Computed values

We ran DD-RSH-CAM on In on the Cd site in CdMgSeTe in R3m and found that its (+1/−1) transition level above the valence band is 2.11 eV and its (+1/−1) transition level below the conduction band is 0.24 eV.